Calculated properties

compound & symmetry & case & method & remark & result \\
\hline
FePtNi$_2$ & P4mm, tetragonal & - & vdW-DF & - & calculated band gap E$_g$ 0.00 eV \\
olivine lithium manganese arsenate & - & uniaxial strain ∥ [001]: +1%, transverse dimensions constant & DFT-PBE & not the ground state & orientationally averaged effective hole mass (harmonic average) 2.202 m₀; highest spin magnetic moment among all atomic sites 4.142 Bohr magnetons; E$_{strained}$ − E$_{unstrained}$ 0.533 meV/atom; stress along the uniaxial loading direction (positive for tension) 1.477 GPa \\